## (111)-oriented silicon passivated with one hydrogen atom on each topmost atom, ordered monolayer of the alkene C12H7F17 (Si-H* + R-CH=CH2 → Si-CH2CH2R*, R = 1H,1H,2H,2H-perfluorodecyl)
optB88-vdW on rev-vdW-DF2 geometries results
remark: not checked against measurements; a small difference, which magnifies errors
ΔE per added molecule (2.23 → 2.61 molecules/nm², ΔE < 0 favorable): -2.4 eV
ΔE per added molecule (2.61 → 3.13 molecules/nm², ΔE < 0 favorable): -2.9 eV

## (100) face of bare copper, ordered monolayer of the phosphonic acid C4H11O3P (R-PO(OH)2 → RPO3* + H2, R = butyl)
rev-vdW-DF2 results
remark: not checked against measurements; a small difference, which magnifies errors
ΔE per added molecule (3.94 → 4.51 molecules/nm², ΔE < 0 favorable): 0.9 eV
ΔE per added molecule (4.51 → 5.26 molecules/nm², ΔE < 0 favorable): 3.4 eV

## bare rutile TiO2(110), ordered monolayer of the thiol C18H38S (R-SH → RS* + H*, R = octadecyl, H* on a surface anion)
BEEF-vdW on rev-vdW-DF2 geometries results
remark: not checked against measurements; sensitive to the slab's thickness; a small difference, which magnifies errors; at one density or more, protons moved, so the layer isn't quite the equation's product
ΔE per added molecule (2.61 → 3.49 molecules/nm², ΔE < 0 favorable): -1.3 eV

## unmodified HfO2(001) in the monoclinic phase, ordered monolayer of the sulfonic acid C18H38O3S (R-SO3H → RSO3* + H*, R = octadecyl, H* on a surface anion)
optB88-vdW on rev-vdW-DF2 geometries results
remark: not checked against measurements; a small difference, which magnifies errors; at one density or more, includes a rearrangement of the surface
ΔE per added molecule (2.53 → 3.79 molecules/nm², ΔE < 0 favorable): -5.2 eV

## bare molybdenum(110), inhibitor layer of benzoic acid (bound by PhCOOH → C7H5O2* + ½ H2), in-plane cell area 1.54 nm²
rev-vdW-DF2//r²SCAN+rVV10 results
remark: r2SCAN+rVV10 missed its lab check on layers' densities and losses
reaction energy per added molecule from 0 to 0.7 per nm²: -4.42 eV
reaction energy per added molecule from 0.7 to 1.3 per nm²: -4.15 eV
reaction energy per added molecule from 1.3 to 2 per nm²: -4.32 eV
reaction energy per added molecule from 2 to 2.6 per nm²: -1.59 eV

## pristine TiN(100), ordered monolayer of the phosphonic acid C4H11O3P (R-PO(OH)2 → RPO3* + H2, R = butyl)
optB88-vdW on rev-vdW-DF2 geometries results
remark: not checked against measurements; a small difference, which magnifies errors
ΔE per added molecule (3.20 → 3.74 molecules/nm², ΔE < 0 favorable): -1.0 eV
ΔE per added molecule (3.74 → 4.48 molecules/nm², ΔE < 0 favorable): -2.8 eV

## (110) face of bare tungsten, ordered monolayer of the sulfonic acid C8H18O3S (R-SO3H → RSO3* + ½ H2, R = octyl)
rev-vdW-DF2 results
remark: not checked against measurements; a small difference, which magnifies errors
ΔE per added molecule (3.54 → 4.04 molecules/nm², ΔE < 0 favorable): -3.6 eV
ΔE per added molecule (4.04 → 4.72 molecules/nm², ΔE < 0 favorable): -3.6 eV

## β-Si3N4(0001) surface with 6.0 OH/nm² and 6.0 NH/nm², ordered monolayer of the silanetriol C8H20O3Si (O-H* + R-Si(OH)3 → O-Si(OH)2R* + H2O, R = octyl)
rev-vdW-DF2 results
remark: not checked against measurements; the silanes aren't cross-linked; a small difference, which magnifies errors
ΔE per added molecule (2.00 → 4.00 molecules/nm², ΔE < 0 favorable): -0.7 eV

## bare ruthenium(0001), inhibitor layer of 1,2,4-triazole (bound by triazole → C2H3N3*), in-plane cell area 1.57 nm²
r²SCAN+rVV10 results
remark: this method missed its lab check on layers' densities and losses
reaction energy per added molecule from 0 to 0.6 per nm²: -3.58 eV
reaction energy per added molecule from 0.6 to 1.3 per nm²: -3.29 eV
reaction energy per added molecule from 1.3 to 1.9 per nm²: -3.15 eV
reaction energy per added molecule from 1.9 to 2.5 per nm²: -3.34 eV
reaction energy per added molecule from 2.5 to 3.2 per nm²: -3.03 eV
reaction energy per added molecule from 3.2 to 3.8 per nm²: -2.96 eV

## unmodified ZrO2(-111) in the monoclinic phase, ordered monolayer of the thiol C4H10S (R-SH → RS* + H*, R = butyl, H* on a surface anion)
BEEF-vdW on rev-vdW-DF2 geometries results
remark: not checked against measurements; a small difference, which magnifies errors; at one density or more, protons moved, so the layer isn't quite the equation's product
ΔE per added molecule (2.25 → 4.51 molecules/nm², ΔE < 0 favorable): -0.5 eV

## amorphous Al2O3 with 7.2 OH per nm², inhibitor layer of methanesulfonic acid (bound by MeSO3H + OH* → CH3SO3* + H2O), 1.11 nm² cell
r²SCAN+rVV10 results
remark: this method missed its lab check on layers' densities and losses; one patch of a glass that a learned potential made; the slab has a lower form
reaction energy per added molecule from 0 to 0.9 per nm²: -1.38 eV
reaction energy per added molecule from 0.9 to 1.8 per nm²: -1.17 eV
reaction energy per added molecule from 1.8 to 2.7 per nm²: -0.71 eV
reaction energy per added molecule from 2.7 to 3.6 per nm²: -0.71 eV
reaction energy per added molecule from 3.6 to 4.5 per nm²: 0.20 eV

## bare cobalt(0001), inhibitor layer of ethanol (bound by EtOH → C2H5O* + ½ H2), in-plane cell area 1.47 nm²
r²SCAN+rVV10 results
remark: this method missed its lab check on layers' densities and losses
reaction energy per added molecule from 4.1 to 4.8 per nm²: -0.80 eV
reaction energy per added molecule from 4.8 to 5.4 per nm²: -0.67 eV
reaction energy per added molecule from 5.4 to 6.1 per nm²: 0.05 eV

## unmodified WO3(001) in the monoclinic phase, ordered monolayer of the carboxylic acid C5H10O2 (R-COOH → RCOO* + H*, R = butyl, H* on a surface anion)
rev-vdW-DF2 results
remark: not checked against measurements; a small difference, which magnifies errors; at one density or more, protons moved, so the layer isn't quite the equation's product
ΔE per added molecule (1.84 → 3.69 molecules/nm², ΔE < 0 favorable): -1.4 eV

## methylated amorphous SiO2 as a model for SiOCH, with 2.8 Si–CH3 nm⁻² and 1.4 OH nm⁻², inhibitor layer of pivalic acid (bound by tBuCOOH + OH* → C5H9O2* + H2O), in-plane cell area 1.45 nm²
optB88-vdW//r²SCAN+rVV10 results
remark: r2SCAN+rVV10 missed its lab check on layers' densities and losses; another form might fill its gaps; one patch of a glass that a learned potential made; the slab may have a lower form; this layer may not form
reaction energy per added molecule from 0 to 0.7 per nm²: -0.24 eV
reaction energy per added molecule from 0.7 to 1.4 per nm²: 0.36 eV

## bare wurtzite ZnO(10-10), ordered monolayer of the phosphonic acid C7H9O3P (R-PO(OH)2 → RPO3H* + H*, R = benzyl, H* on a surface anion)
rev-vdW-DF2 results
remark: not checked against measurements; a small difference, which magnifies errors; at one density or more, protons moved, so the layer isn't quite the equation's product
ΔE per added molecule (2.39 → 2.98 molecules/nm², ΔE < 0 favorable): -2.7 eV
ΔE per added molecule (2.98 → 3.98 molecules/nm², ΔE < 0 favorable): -2.1 eV

## Cu2O(100) with a bridging OH density of 5.6 nm⁻², as a model of the native oxide on Cu, inhibitor layer of acetylacetone (enol) (bound by Hacac + OH* → C5H7O2* + H2O), in-plane cell area 1.43 nm²
HSE06-D3(BJ)//r²SCAN+rVV10 results
remark: r2SCAN+rVV10 missed its lab check on layers' densities and losses
reaction energy per added molecule from 0 to 0.7 per nm²: -0.29 eV
reaction energy per added molecule from 0.7 to 1.4 per nm²: -0.34 eV
reaction energy per added molecule from 1.4 to 2.1 per nm²: -0.41 eV
reaction energy per added molecule from 2.1 to 2.8 per nm²: -0.51 eV
reaction energy per added molecule from 2.8 to 3.5 per nm²: 1.30 eV

## OH-terminated a-MoO3 (4.1 OH/nm²) as a model for molybdenum native oxide, inhibitor layer of butanethiol (bound by BuSH + OH* → C4H9S* + H2O), in-plane cell area 1.46 nm²
optB88-vdW//r²SCAN+rVV10 results
remark: r2SCAN+rVV10 missed its lab check on layers' densities and losses; one patch of a glass that a learned potential made; the full layer is unfavourable at 200 °C and 100 Pa; this layer may not form
reaction energy per added molecule from 3.4 to 4.1 per nm²: 0.07 eV

## clean C54-TiSi2(001) surface, inhibitor layer of ethanol (bound by EtOH → C2H5O* + H*), in-plane cell area 1.57 nm²
r²SCAN+rVV10 results
remark: this method missed its lab check on layers' densities and losses; the slab has a lower form
reaction energy per added molecule from 3.8 to 4.5 per nm²: -1.50 eV
reaction energy per added molecule from 4.5 to 5.1 per nm²: -1.07 eV
reaction energy per added molecule from 5.1 to 5.7 per nm²: -0.72 eV